Calculated properties

[r2SCAN with HSE06 band edges] Pb₂ZrTiO₆ (space group R3m), Auᵢ defect (remark: a lower state may be missing): zero phonon line (electron capture at charge +3) = 2.17 eV, relaxation energy (electron capture at charge +3) = 1.19 eV, emission width at 300 K (electron capture at charge +3) = 0.72 eV
[DD-RSH-CAM] rhombohedral BaTiO3 (space group R3m), La on Ba's site (remark: not converged with the cell's size; this method missed its lab check on levels): zero phonon line (hole capture at charge 0) = 3.99 eV, relaxation energy (hole capture at charge 0) = 1.25 eV, mean phonon energy (hole capture at charge 0) = 75 meV, lower bound on the Huang Rhys factor (hole capture at charge 0) = 16.7, classical barrier to nonradiative capture (hole capture at charge 0) = 1.49 eV, emission peak if radiative (hole capture at charge 0) = 2.74 eV